First-principles data

Compound & Symmetry & Case & Method & Remark & Surface energy per unit area [J m⁻²] \\
\hline
orthorhombic La$_2$RhPdGe$_4$ & Amm2, #38 & (110)-oriented surface, 6.2 Å thick layer & MACE-MPA-0 (machine-learned potential) & - & 0.97 \\
rhombohedral Ti$_4$Mo$_3$ & R$\bar{3}$m, #166 & (0001)-oriented surface, 12.8 Å thick layer & r2SCAN & - & 2.80 \\
hexagonal Sc$_3$Ga & P6$_3$/mmc, #194 & (10$\bar{1}$0)-oriented surface, 10.7 Å thick layer & PET-OMat-S (machine-learned potential) & - & 1.22 \\
Rb2PdF3Br & Amm2 & (110) surface, 3.6 Å film & r2SCAN+rVV10 & doubtful: it includes the strain energy of another functional's geometry & 0.26 \\
monoclinic Mo$_2$Rh$_2$Pt$_5$ & C2/m, #12 & (100)-oriented surface, 16.5 Å thick layer & r2SCAN+SOC & doubtful: it includes the strain energy of another functional's geometry & 2.29 \\
rhombohedral Mg$_4$Au$_2$In & R$\bar{3}$m, #166 & (10$\bar{1}$1)-oriented surface, 7.9 Å thick layer & r2SCAN+SOC & doubtful: it includes the strain energy of another functional's geometry & 0.82 \\
NbTe4 & P4/mcc & (100) surface, 6.5 Å film & r2SCAN & - & 0.13 \\
hexagonal Sc$_3$Rh$_2$PdGa$_3$ & P$\bar{6}$2m, #189 & (10$\bar{1}$0)-oriented surface, 18.6 Å thick layer & vdW-DF2 & doubtful: it includes the strain energy of another functional's geometry & 1.24 \\
tetragonal Cs$_2$IrFCl$_5$ & I4mm, #107 & (100)-oriented surface, 10.7 Å thick layer & PBEsol & - & 0.11 \\
Ru6Pt & C2/m & (100) surface, 8.8 Å film & PBEsol & - & 3.06 \\
orthorhombic Zr$_2$IrPtSi$_2$ & Pmn2$_1$, #31 & (100)-oriented surface, 3.9 Å thick layer & PBEsol & - & 2.46 \\
orthorhombic Zr$_3$ZnN & Cmcm, #63 & (110)-oriented surface, 12.7 Å thick layer & vdW-DF-cx & doubtful: it includes the strain energy of another functional's geometry & 2.52 \\
tetragonal WMoGe$_4$ & P4/mmm, #123 & (110)-oriented surface, 7.0 Å thick layer & HSEsol & doubtful: it includes the strain energy of another functional's geometry & 2.21 \\
monoclinic Sc$_6$GeS$_5$ & C2/m, #12 & (010)-oriented surface, 11.0 Å thick layer & HSE12s & doubtful: it includes the strain energy of another functional's geometry & 1.03 \\
orthorhombic BiMnO$_3$ & - & (100)-oriented surface, 5.6 Å thick layer & CHGNet 0.3.0 (machine-learned potential) & - & 0.30 \\
α-YSF & - & (100)-oriented surface, 14.9 Å thick layer & r2SCAN+D3(BJ)+SOC & doubtful: it includes the strain energy of another functional's geometry & 1.11 \\
Ag7Cu2 & C2/m & (100) surface, 17.3 Å film & HSE06 & doubtful: it includes the strain energy of another functional's geometry & 1.03 \\
tetragonal La$_4$Sn$_2$O & I4/mmm, #139 & (100)-oriented surface, 12.1 Å thick layer & HSE12s & doubtful: it includes the strain energy of another functional's geometry & 0.88 \\
marrite (AgPbAsS$_3$) & - & (001)-oriented surface, 7.2 Å thick layer & vdW-DF-C09 & doubtful: it includes the strain energy of another functional's geometry & 0.49 \\
tetragonal CoPt$_2$ & I4/mmm, #139 & (100)-oriented surface, 5.4 Å thick layer & vdW-DF-cx & doubtful: it includes the strain energy of another functional's geometry & 2.73 \\
BaAu3Bi3 & P63/m & (0001) surface, 12.0 Å film & WC & doubtful: it includes the strain energy of another functional's geometry & 0.70 \\
cubic Ni$_2$B & Fm$\bar{3}$m, #225 & (311)-oriented surface, 8.7 Å thick layer & vdW-DF2 & doubtful: it includes the strain energy of another functional's geometry & 1.96 \\
rhombohedral Mg$_5$Zn & R32, #155 & (10$\bar{1}$0)-oriented surface, 9.2 Å thick layer & HISS & doubtful: it includes the strain energy of another functional's geometry & 0.76 \\
tetragonal MgTe & P4$_2$/mnm, #136 & (100)-oriented surface, 11.6 Å thick layer & WC & doubtful: it includes the strain energy of another functional's geometry & 0.19 \\
rhombohedral InGa$_4$P$_4$As & R3m, #160 & (11$\bar{2}$0)-oriented surface, 3.9 Å thick layer & PET-OMat-S+D3(BJ) (machine-learned potential) & - & 0.74 \\
tetragonal Ti$_5$CuAl$_4$ & P4/mmm, #123 & (101)-oriented surface, 5.5 Å thick layer & LDA & doubtful: it includes the strain energy of another functional's geometry & 2.54 \\
hexagonal BaCaS$_2$ & P6$_3$/mmc, #194 & (11$\bar{2}$0)-oriented surface, 8.3 Å thick layer & r2SCAN & - & 0.71 \\
CoAg & P3m1 & (11-20) surface, 4.0 Å film & HSE06 & doubtful: it includes the strain energy of another functional's geometry & 1.19 \\
tetragonal Sr$_2$Cu$_6$As$_5$ & I4/mmm, #139 & (101)-oriented surface, 4.1 Å thick layer & PET-OMat-S (machine-learned potential) & - & 0.65 \\
tetragonal CaRhNiSi$_2$ & I$\bar{4}$m2, #119 & (100)-oriented surface, 7.9 Å thick layer & MACE-MPA-0 (machine-learned potential) & - & 1.27 \\
orthorhombic TeO$_2$ & Fdd2, #43 & (010)-oriented surface, 7.9 Å thick layer & PBEsol+D3(BJ) & doubtful: it includes the strain energy of another functional's geometry & 0.89 \\
tetragonal V$_3$Mo$_2$Ru & P4/mmm, #123 & (110)-oriented surface, 4.3 Å thick layer & HSE06 & doubtful: it includes the strain energy of another functional's geometry & 3.05 \\